Computed values

orthorhombic CsRbAl2BrCl5 (Imm2, orthorhombic) by PBEsol -> calculated electronic band gap 1.52 eV
Ti4CoAlN2 (P-6m2), at 1.5 GPa by PBEsol -> mean atomic volume 12.0 Å³/atom
trigonal SnMoS2Se2 (P3m1, trigonal), +1.5% biaxial strain in the (0001) plane by r2SCAN+rVV10 -> relative change in the (0001) interplanar spacing -0.991 %
monoclinic GeSiN2O (Cc, monoclinic), Cc order with 43% unlike pairs by SevenNet-0+D3(BJ) (machine-learned potential) -> ΔEf -1.19 eV/atom
rhombohedral InAlO3 (R3, rhombohedral) by HSEsol -> calculated electronic band gap 3.99 eV
monoclinic GeSiO4 (C2, monoclinic), -0.5% uniaxial strain along [001] by PBEsol -> longest Si bond length in the first coordination shell 1.629 Å
Cs2Se (Pnma), started as Pnma by SevenNet-0 (machine-learned potential) -> relative energy vs. the Fdd2 polymorph -61.58 meV per atom
monoclinic HfWTi2C4 (C2/m, monoclinic) by SevenNet-0 (machine-learned potential) -> K0 267 GPa
orthorhombic tridymite (SiO2) (C222_1, orthorhombic), +1.5% uniaxial strain along [100], other dimensions held by WC -> calculated electronic band gap 5.83 eV [experiment: unstrained SiO2 (amorphous, fused silica): band gap 9.0 eV (298 K)]
tetragonal Sr2SnTiO6 (P4/mmm, tetragonal) by PBEsol -> calculated electronic band gap 1.90 eV
cubic PdNiSi (F-43m, cubic) by PET-OMat-S (machine-learned potential) -> mean atomic volume 14.6 Å³/atom
YSc3GaN5 (Cm) by PBE -> me* 0.30 mₑ
Heusler Co2MnSi (Fm-3m, cubic) by PBE -> K0 221 GPa
PtSeTe, sheet, -0.5% biaxial strain in its plane by PBE+SOC (remark: doubtful) -> electron work function 4.93 eV
monoclinic Ge2N2O (Cc, monoclinic) by PBE -> ρ 6.314 g/cm³, mean nearest-neighbour distance 1.919 Å, cell length a 8.758 Å, lattice constant b 5.020 Å, length of lattice vector c 5.424 Å, angle between the a and c axes of the conventional cell 123.4 °
rhombohedral MgCd3Zn3Se7 (R3m, rhombohedral), +4.5% biaxial strain in the (0001) plane by PBEsol -> cell length a 4.329 Å, length of lattice vector c 69.26 Å, ρ 4.922 g/cm³, mean nearest-neighbour distance 2.532 Å, shortest Cd–X distance (X in the first shell) 2.639 Å, longest Cd bond length in the first coordination shell 2.650 Å